* Co2RuFeZr2Sc2 (I4mm, no. 107), +2.4% biaxial strain in the (001) plane: optB88-vdW average volume per atom 16.4 Å³/atom
* Cu4PdSb (F-43m, no. 216): LDA average volume per atom 13.2 Å³/atom
* BaSbBiO6 (P312, no. 149): r²SCAN+D3(BJ)-ATM average volume per atom 16.5 Å³/atom
* Ag2BeI4 (I-42m, no. 121): r2SCAN average volume per atom 35.5 Å³/atom
* SnV6Sb (Pm-3, no. 200): r²SCAN+SOC average volume per atom 14.9 Å³/atom
* ordered Ga0.8Al0.2P (R3m, no. 160): r2SCAN average volume per atom 20.3 Å³/atom
* ScSF (P4/nmm, no. 129): Hartree-Fock+SOC average volume per atom 14.7 Å³/atom
* Zr2N (P42/mnm, no. 136): LDA average volume per atom 15.4 Å³/atom
* Cd2Ge2PAs3 (C2): PET-OMAD-S (machine-learned potential) average volume per atom 24.2 Å³/atom
* Ga2CaP2O7 (R32, no. 155): SevenNet-l3i5 (machine-learned potential) average volume per atom 15.2 Å³/atom
* Y6InBiC2 (Fm-3m): r2SCAN average volume per atom 23.7 Å³/atom
* NbHf2CN2 (I4mm, no. 107): PET-OMat-S (machine-learned potential) average volume per atom 11.7 Å³/atom